Simulation summary

Compound	Space group	Case	Functional	Distance from Ge to its nearest atom (in the bulk, charge 0) [Å]	Löwdin charge of Ge (in the bulk, charge 0) [e]	Relaxation volume (in the bulk, charge 0) [Å³]
Si	Fd-3m	Ge on Si's site at the 90° Shockley partial, Burgers vector 1/6⟨112⟩, line along ⟨110⟩, glide plane (111), core structure: glide set, with the single-period reconstruction, one defect per 15.4 Å of line	r2SCAN	2.39	-0.08	2.2